Compound  Space group  Case  Method  Remark  Electron affinity [eV]
Hf$_{3}$Ti$_{2}$S$_{4}$Se$_{6}$  -  2D sheet  rev-vdW-DF2  -  5.52
Cs$_{2}$RbAsF$_{6}$  No. 225  (110) surface, 13.3 Å thick  DFT (PBEsol)  -  1.16
MgCd$_{4}$S$_{3}$Se$_{2}$  No. 160  (11-20) surface, 6.3 Å thick  MS0  -  3.72
Ga$_{4}$AlPSb$_{4}$  No. 44  (100) surface, 6.4 Å thick  r2SCAN meta-GGA  -  4.74
Ge$_{3}$N$_{4}$ (germanium nitride)  -  (0001)-oriented slab, about 8 Å thick, with antimony in place of the outermost nitrogen  r2SCAN meta-GGA  -  4.47
Al$_{3}$B$_{2}$As$_{5}$  No. 44  (100) surface, 3.7 Å thick  r2SCAN meta-GGA  -  3.94
CsYHgSe$_{3}$  No. 63  (110) surface, 4.1 Å thick  HSE06 hybrid DFT  -  2.70
Cu2HgIn2S5  Cm  (010) surface, 7.9 Å film  HSE06 hybrid DFT  -  4.25
SiC (silicon carbide)  -  P substituting for Si in a sheet, 4.17% P substitution  r2SCAN meta-GGA  -  2.60
Ra$_{2}$SrPtO$_{6}$  No. 225  (110) surface, 6.1 Å thick  HSE06 hybrid DFT  doubtful  3.95
SnSTe  No. 74  (110) surface, 8.3 Å thick  DFT (PBEsol)  -  5.19
Pb3Zn2S2Te3  Cm  (010) surface, 6.1 Å film  DFT (PBEsol)  -  4.59